Simulation summary

Crystal & Case & Theory & Remark & q for E$_{VBM}$ ≤ E$_F$ ≤ E$_{CBM}$ in a-In$_2$O$_3$ [e] \\
\hline
V_O + Cl near the interface of a-HfO$_2$ on a-In$_2$O$_3$ & 0.6 Å into the amorphous In2O3 from interface 1 & hybrid DFT (HSE06) & one site in one model; shallow levels aren't counted & 1 \\